DFT results

Within DFT-HSE06, an O vacancy near the o-Hf₀.₅Zr₀.₅O₂(100)/a-SiO₂ interface (1.8 Å into the orthorhombic Hf0.5Zr0.5O2 from interface 1, at a site bonded to 2 Hf + 1 Zr) (remark: one site in one model; this method missed its lab check) is found to have a transition level above valence band of orthorhombic Hf0.5Zr0.5O2 (0/-2) of 5.14 eV, a transition level below conduction band of orthorhombic Hf0.5Zr0.5O2 (0/-2) of 0.42 eV, a transition level above valence band of amorphous SiO2 (0/-2) of 5.73 eV and a transition level below conduction band of amorphous SiO2 (0/-2) of 1.74 eV.